{"compound": "one Ar atom on free-standing monolayer h-BN with a ten-atom hole (two fused rings) whose 8 rim atoms each carry one H", "system": "the relaxed defect's two sides differ, and one is called the upper", "method": "transition-state theory on HSE06-D3(BJ) on r2SCAN+rVV10 geometries", "remark": "not checked against measurements; rough, by a factor of ten or more; no tunnelling", "log10 of the rate of crossing the barrier through the sheet in s⁻¹ (per opening, from the gas at 1 bar, 25 °C)": 0.2, "log10 of the rate of crossing the barrier through the sheet in s⁻¹ (per opening, from the gas at 1 bar, 400 °C)": 3.7}
{"compound": "one Ne atom on free-standing monolayer 1H-WS2 with two S vacancies, one in each face and as close as they can be", "method": "transition-state theory on r2SCAN+rVV10", "remark": "not checked against measurements; bonds of the sheet break open; new bonds form within the sheet; rough, by a factor of ten or more; no tunnelling", "log10 of the rate of crossing the barrier through the sheet in s⁻¹ (per opening, from the gas at 1 bar, 25 °C)": -106.7, "log10 of the prefactor for crossing the barrier through the sheet in s⁻¹ (per opening, from the gas at 1 bar, 25 °C)": 6.1, "log10 of the rate of crossing the barrier through the sheet in s⁻¹ (per opening, from the gas at 1 bar, 400 °C)": -43.6, "log10 of the prefactor for crossing the barrier through the sheet in s⁻¹ (per opening, from the gas at 1 bar, 400 °C)": 6.3}
{"compound": "one HF molecule on free-standing graphene with a divacancy whose 4 rim atoms are replaced by O", "method": "transition-state theory on rev-vdW-DF2 on r2SCAN+rVV10 geometries", "remark": "not checked against measurements; rough, by a factor of ten or more; no tunnelling", "log10 of the rate of crossing the barrier through the sheet in s⁻¹ (per opening, from the gas at 1 bar, 25 °C)": -48.5, "log10 of the rate of crossing the barrier through the sheet in s⁻¹ (per opening, from the gas at 1 bar, 400 °C)": -18.9}
{"compound": "one NO on free-standing 1L h-BN with a ring hexavacancy (6 edge atoms, one H each)", "method": "transition-state theory on rev-vdW-DF2 on r2SCAN+rVV10 geometries", "remark": "not checked against measurements; the molecule can also react with the sheet; rough, by a factor of ten or more; no tunnelling", "log10 of the rate of crossing the barrier through the sheet in s⁻¹ (per opening, from the gas at 1 bar, 25 °C)": -13.8, "log10 of the rate of crossing the barrier through the sheet in s⁻¹ (per opening, from the gas at 1 bar, 400 °C)": -3.1}
{"compound": "one Ne atom on free-standing monolayer h-BN with a four-atom hole (one N and its three neighbours) whose 6 rim atoms are replaced by O", "method": "transition-state theory on rev-vdW-DF2 on r2SCAN+rVV10 geometries", "remark": "not checked against measurements; rough, by a factor of ten or more; no tunnelling", "log10 of the rate of crossing the barrier through the sheet in s⁻¹ (per opening, from the gas at 1 bar, 25 °C)": 1.0, "log10 of the rate of crossing the barrier through the sheet in s⁻¹ (per opening, from the gas at 1 bar, 400 °C)": 4.1}
{"compound": "one Ar atom on free-standing graphene with a divacancy whose 4 rim atoms are replaced by O", "method": "transition-state theory on rev-vdW-DF2 on r2SCAN+rVV10 geometries", "remark": "not checked against measurements; rough, by a factor of ten or more; no tunnelling", "log10 of the rate of crossing the barrier through the sheet in s⁻¹ (per opening, from the gas at 1 bar, 25 °C)": -87.5, "log10 of the rate of crossing the barrier through the sheet in s⁻¹ (per opening, from the gas at 1 bar, 400 °C)": -35.6}
{"compound": "one He atom on free-standing monolayer h-BN with a six-atom hole (one ring) whose 6 rim atoms each carry one H", "method": "transition-state theory on r2SCAN+rVV10", "remark": "not checked against measurements; rough, by a factor of ten or more; no tunnelling", "log10 of the rate of crossing the barrier through the sheet in s⁻¹ (per opening, from the gas at 1 bar, 25 °C)": -1.7, "log10 of the prefactor for crossing the barrier through the sheet in s⁻¹ (per opening, from the gas at 1 bar, 25 °C)": 6.6, "log10 of the rate of crossing the barrier through the sheet in s⁻¹ (per opening, from the gas at 1 bar, 400 °C)": 3.2, "log10 of the prefactor for crossing the barrier through the sheet in s⁻¹ (per opening, from the gas at 1 bar, 400 °C)": 6.9}
{"compound": "NH3/SiO2 (single molecule on a pristine free-standing hexagonal bilayer)", "method": "transition-state theory on rev-vdW-DF2 on r2SCAN+rVV10 geometries", "remark": "not checked against measurements; rough, by a factor of ten or more; no tunnelling", "log10 of the rate of crossing the barrier through the sheet in s⁻¹ (per opening, from the gas at 1 bar, 25 °C)": -11.7, "log10 of the rate of crossing the barrier through the sheet in s⁻¹ (per opening, from the gas at 1 bar, 400 °C)": -2.2}
{"compound": "one Ne atom on free-standing graphene with a divacancy", "method": "transition-state theory on HSE06-D3(BJ) on r2SCAN+rVV10 geometries", "remark": "not checked against measurements; rough, by a factor of ten or more; no tunnelling", "log10 of the rate of crossing the barrier through the sheet in s⁻¹ (per opening, from the gas at 1 bar, 25 °C)": -97.2, "log10 of the rate of crossing the barrier through the sheet in s⁻¹ (per opening, from the gas at 1 bar, 400 °C)": -39.8}